PBEsol run on PdSi3P4 (I-42m), arsenic atom occupying a silicon lattice site (AsSi) (site 1 of 2), site fraction 1/12 finished: substitution energy = 1.7 eV